{"compound": "one Re atom on free-standing graphene with a single C vacancy whose 3 rim atoms are replaced by N", "method": "rev-vdW-DF2 on r²SCAN+rVV10 geometries", "remark": "the same calculation in r2SCAN+rVV10 missed its lab check; a second code binds it more weakly; a lower state that displaces an atom of the sheet isn't counted", "binding energy at the most stable site, relative to the free atom (positive = bound) [eV]": 4.67}
{"compound": "single Y atom on free-standing monolayer 1H-MoS2 with a single Mo vacancy", "method": "rev-vdW-DF2 on r²SCAN+rVV10 geometries", "remark": "the same calculation in r2SCAN+rVV10 missed its lab check", "binding energy at the most stable site, relative to the free atom (positive = bound) [eV]": 10.27, "transition-state energy relative to the isolated atom, for passage through the sheet [eV]": -6.81, "ΔE at the most stable site, relative to an adatom on the defect-free sheet [eV]": -7.74, "transition-state energy of through-layer migration, adatom on the pristine layer as reference [eV]": -4.28}
{"compound": "one Fe atom on free-standing pristine monolayer 1H-MoS2", "method": "rev-vdW-DF2 on r²SCAN+rVV10 geometries", "remark": "the same calculation in r2SCAN+rVV10 missed its lab check", "binding energy at the most stable site, relative to the free atom (positive = bound) [eV]": 2.29, "transition-state energy relative to the isolated atom, for passage through the sheet [eV]": -0.16}
{"compound": "one W adatom on free-standing monolayer h-BN with a tetravacancy (one N and its three neighbours removed) whose 6 rim atoms each hold one H", "method": "HSE06+rVV10 on r²SCAN+rVV10 geometries", "remark": "the same calculation in r2SCAN+rVV10 missed its lab check", "binding energy at the most stable site, relative to the free atom (positive = bound) [eV]": 0.37, "transition-state energy relative to the isolated atom, for passage through the sheet [eV]": 0.94, "ΔE at the most stable site, relative to an adatom on the defect-free sheet [eV]": -0.04, "transition-state energy of through-layer migration, adatom on the pristine layer as reference [eV]": 1.27}
{"compound": "single Zn atom on free-standing graphene with a divacancy, 4 rim atoms replaced by N and O in turn", "method": "rev-vdW-DF2 on r²SCAN+rVV10 geometries", "remark": "the same calculation in r2SCAN+rVV10 missed its lab check", "binding energy at the most stable site, relative to the free atom (positive = bound) [eV]": 0.48, "transition-state energy relative to the isolated atom, for passage through the sheet [eV]": -0.11, "ΔE at the most stable site, relative to an adatom on the defect-free sheet [eV]": -0.35, "transition-state energy of through-layer migration, adatom on the pristine layer as reference [eV]": 0.02}
{"compound": "single Ti atom on unsupported 1H-phase MoTe2 monolayer with one substitutional O at an upper-face Te site", "method": "r²SCAN+rVV10", "remark": "this method missed its lab check", "binding energy at the most stable site, relative to the free atom (positive = bound) [eV]": 5.19, "transition-state energy relative to the isolated atom, for passage through the sheet [eV]": -1.36, "adsorption energy at the most stable site relative to bulk Ti, negative if more stable than the bulk [eV]": -0.32, "energy relative to bulk Ti at the transition state for passing through [eV]": 3.51, "ΔE at the most stable site, relative to an adatom on the defect-free sheet [eV]": -3.37, "transition-state energy of through-layer migration, adatom on the pristine layer as reference [eV]": 0.46}
{"compound": "Cu", "space_group": "Fm-3m", "system": "Mo-B pair (Mo on Cu's site and interstitial B), 108-site supercell", "method": "r²SCAN", "remark": "not checked against measurements; the lone B has another site of nearly the same energy", "maximum binding energy among the configurations examined (attraction positive) [eV]": 0.647}
{"compound": "lone Cd atom on a substrate-free pristine hexagonal bilayer SiO2 membrane", "method": "r²SCAN+rVV10", "remark": "this method missed its lab check", "binding energy at the most stable site, relative to the free atom (positive = bound) [eV]": 0.15, "transition-state energy relative to the isolated atom, for passage through the sheet [eV]": 1.30, "adsorption energy at the most stable site relative to bulk Cd, negative if more stable than the bulk [eV]": 1.18, "energy relative to bulk Cd at the transition state for passing through [eV]": 2.63}
{"compound": "Al", "space_group": "Fm-3m", "system": "interstitial N paired with Ru substituting for Al, 108-site supercell, pair separation 4.29 Å, 1 common host neighbor, N coordinated by 4 Al", "method": "r²SCAN", "remark": "not checked against measurements; may not be converged with the k-mesh", "binding energy (positive for attraction) [eV]": 0.037}
{"compound": "free-standing h-BN monolayer with one six-membered ring removed, plus one Ru adatom", "method": "r²SCAN+rVV10", "remark": "this method missed its lab check", "binding energy at the most stable site, relative to the free atom (positive = bound) [eV]": 6.18, "adsorption energy at the most stable site relative to bulk Ru, negative if more stable than the bulk [eV]": 0.49, "ΔE at the most stable site, relative to an adatom on the defect-free sheet [eV]": -5.29}
{"compound": "one Pd atom on free-standing monolayer graphene with a single C vacancy at 6% biaxial stretching", "method": "r²SCAN+rVV10", "remark": "this method missed its lab check", "binding energy at the most stable site, relative to the free atom (positive = bound) [eV]": 6.60, "transition-state energy relative to the isolated atom, for passage through the sheet [eV]": -5.42, "adsorption energy at the most stable site relative to bulk Pd, negative if more stable than the bulk [eV]": -2.16, "energy relative to bulk Pd at the transition state for passing through [eV]": -0.99, "ΔE at the most stable site, relative to an adatom on the defect-free sheet [eV]": -4.65, "transition-state energy of through-layer migration, adatom on the pristine layer as reference [eV]": -3.48}
{"compound": "one Ir atom on suspended single-layer 1H-MoSe2 with a vacancy cluster of one Mo plus its six nearest-neighbour Se atoms", "method": "rev-vdW-DF2 on r²SCAN+rVV10 geometries", "remark": "the same calculation in r2SCAN+rVV10 missed its lab check; includes a lasting relaxation of the sheet; the empty opening is metastable", "binding energy at the most stable site, relative to the free atom (positive = bound) [eV]": 8.76, "ΔE at the most stable site, relative to an adatom on the defect-free sheet [eV]": -5.60}
{"compound": "one Ru atom on free-standing monolayer 1H-TaS2 with two S vacancies, one in each face and as close as they can be", "method": "RPBE on rev-vdW-DF2 geometries", "remark": "the same calculation in r2SCAN+rVV10 missed its lab check", "binding energy at the most stable site, relative to the free atom (positive = bound) [eV]": 6.07, "transition-state energy relative to the isolated atom, for passage through the sheet [eV]": -3.78, "ΔE at the most stable site, relative to an adatom on the defect-free sheet [eV]": -1.97, "transition-state energy of through-layer migration, adatom on the pristine layer as reference [eV]": 0.32}
{"compound": "single Zr adatom on a free-standing pristine 1H-MoTe2 monolayer", "method": "r²SCAN+rVV10", "remark": "this method missed its lab check", "binding energy at the most stable site, relative to the free atom (positive = bound) [eV]": 5.41, "adsorption energy at the most stable site relative to bulk Zr, negative if more stable than the bulk [eV]": 0.55}
{"compound": "one C atom on substrate-free graphene with a hexagonal six-vacancy cluster and N_C substitutions at its 6 rim sites", "method": "r²SCAN+rVV10", "remark": "barely checked against measurements", "binding energy at the most stable site (relative to the free atom, positive if bound) [eV]": 4.06}
{"compound": "one Li atom on a free-standing graphene monolayer with a divacancy and 4 substitutional O at its rim", "method": "RPBE on r²SCAN+rVV10 geometries", "remark": "the same calculation in r2SCAN+rVV10 missed its lab check", "binding energy at the most stable site, relative to the free atom (positive = bound) [eV]": 2.25, "ΔE at the most stable site, relative to an adatom on the defect-free sheet [eV]": -1.22}